DFT results

the (0 0 1) Al$_{4}$OsEr$_{2}$Si$_{2}$ surface (I4/mmm, #139) was studied in r2SCAN, where its adsorption energy of OH by r2SCAN equals -1.41 eV, its adsorption energy of Cl by r2SCAN equals -2.11 eV and its adsorption energy of Cl less that of OH by r2SCAN equals -0.698 eV.

Within r2SCAN, the (0 0 1) OsRb$_{4}$O$_{4}$ surface (C2/m, #12) (slab: large) is found to have an adsorption energy of OH by r2SCAN of -1.42 eV, an adsorption energy of OOH by r2SCAN of 1.74 eV and an adsorption energy of OH less that of OOH by r2SCAN of -3.158 eV.

the (1 0 3) Pd$_{2}$CaSi$_{2}$ surface (I4/mmm, #139) (slab: large) was studied in r2SCAN, where its adsorption energy of OH by r2SCAN equals -1.58 eV.

the (0 0 1) AlZr$_{2}$Si surface (Amm2, #38) (slab: large) was studied in r2SCAN, where its adsorption energy of OH by r2SCAN equals -2.03 eV.

the (1 1 4) SnAg$_{2}$Pd$_{5}$ surface (I4/mmm, #139) was studied in r2SCAN, where its adsorption energy of OH by r2SCAN equals 0.39 eV, its adsorption energy of OOH by r2SCAN equals 3.80 eV and its adsorption energy of OH less that of OOH by r2SCAN equals -3.41 eV.

Within r2SCAN, the (0 0 1) Al$_{4}$Ti$_{2}$Ho surface (I4/mmm, #139) (slab: large) is found to have an adsorption energy of OH by r2SCAN of -2.038 eV.

The (10-1) surface of LiCo3O6 (C2/m) (slab: large) was studied in r2SCAN, where its adsorption energy of OH by r2SCAN equals 0.86 eV, its adsorption energy of OOH by r2SCAN equals 3.93 eV and its adsorption energy of OH less that of OOH by r2SCAN equals -3.079 eV.

the (1 1 -1) NbTi$_{4}$Te$_{8}$ surface (C2/m, #12) (slab: large) was studied in r2SCAN, where its adsorption energy of OH by r2SCAN equals -0.86 eV.

Within r2SCAN, the (0001) MnCu$_{4}$Te$_{4}$ surface (P-3m1, #164) (slab: large) is found to have an adsorption energy of OH by r2SCAN of 1.00 eV, an adsorption energy of OOH by r2SCAN of 4.45 eV and an adsorption energy of OH less that of OOH by r2SCAN of -3.454 eV.

the (0 0 1) Mn$_{3}$MoB$_{4}$ surface (Pm, #6) (slab: large) was studied in r2SCAN, where its adsorption energy of OH by r2SCAN equals -1.503 eV.

Within r2SCAN, the (001) surface of Zr2NbGe2 (P4/mbm) (slab: large) is found to have an adsorption energy of OH by r2SCAN of -2.93 eV.

Within r2SCAN, the (1 0 0) Co$_{2}$Zr$_{5}$ surface (C2/c, #15) is found to have an adsorption energy of OH by r2SCAN of -2.60 eV.